ωB97M-V//r2SCAN+rVV10 predicts that tetrakis(dimethylamido)hafnium adsorbed on a full inhibitor layer of 1,2,4-triazole (bound by triazole + OH* → C2H2N3* + H2O; 3.4 per nm²), less one molecule per cell, on OH-terminated amorphous SiO2 (4.1 OH nm⁻²) (1.45 nm² of surface per supercell) (remark: not checked against measurements; one patch of a glass that a learned potential made; the slab has a lower form) has an adsorption energy for molecular (undissociated) adsorption, negative if favourable of -1.30 eV. optB88-vdW//r2SCAN+rVV10 gives methoxo(methyl)bis(methylcyclopentadienyl)hafnium adsorbed on a full inhibitor layer of aniline (bound by aniline + OH* → C6H6N* + H2O; 4.2 per nm²) on OH-terminated amorphous HfO2 (6.7 OH nm⁻²) (1.19 nm² of surface per supercell) (remark: not checked against measurements; one patch of a glass that a learned potential made) an adsorption energy for molecular (undissociated) adsorption, negative if favourable of -1.01 eV. rev-vdW-DF2//r2SCAN+rVV10 predicts that bis(ethylcyclopentadienyl)ruthenium adsorbed on a full inhibitor layer of trimethoxy(propyl)silane (bound by Si(nPr)(OMe)3 + H* → SiC5H13O2* + CH4O; 1.8 per nm²) on TiN(111), with a full layer of O in the places of the next N, and H on one O in three (1.62 nm² cell) (remark: not checked against measurements) has an adsorption energy for molecular (undissociated) adsorption, negative if favourable of -0.69 eV. HSE06-D3(BJ)//r2SCAN+rVV10 gives Mo(CO)6 adsorbed on amorphous Si3N4 with 4.3 F and 4.3 NH per nm² (1.16 nm² cell) (remark: not checked against measurements; one patch of a glass that a learned potential made; the slab has a lower form) an adsorption energy for molecular (undissociated) adsorption, negative if favourable of -0.70 eV. r2SCAN+rVV10 predicts that (cyclopentadienyl)trimethoxohafnium adsorbed on a full inhibitor layer of aniline (bound by aniline → C6H6N* + ½ H2; 2.0 per nm²) on clean W(110) (1.48 nm² of surface per supercell) (remark: not checked against measurements) has an adsorption energy for molecular (undissociated) adsorption, negative if favourable of -1.12 eV. r2SCAN+rVV10 gives tetrakis(dimethylamido)hafnium adsorbed on a full inhibitor layer of aniline (bound by aniline + OH* → C6H6N* + H2O; 4.5 per nm²) on OH-terminated amorphous Al2O3 (7.2 OH nm⁻²) (1.11 nm² of surface per supercell) (remark: not checked against measurements; one patch of a glass that a learned potential made; the slab has a lower form) an adsorption energy for molecular (undissociated) adsorption, negative if favourable of -0.72 eV. optB88-vdW//r2SCAN+rVV10 gives H2 adsorbed on Si(100)-(2×1), with one H on each dimer atom, carrying the product of Si-H* + RuCpEt(CO)2 → Si-RuEt(CO)2* + CpH (1.18 nm² of surface per supercell) (remark: not checked against measurements; includes a rearrangement of the surface) an adsorption energy for molecular (undissociated) adsorption, negative if favourable of -0.69 eV. HSE06-D3(BJ)//r2SCAN+rVV10 gives (ethylcyclopentadienyl)(pyrrolyl)ruthenium adsorbed on amorphous TiO2 with 4.1 OH per nm² (1.46 nm² cell) (remark: not checked against measurements; one patch of a glass that a learned potential made) an adsorption energy for molecular (undissociated) adsorption, negative if favourable of -1.91 eV.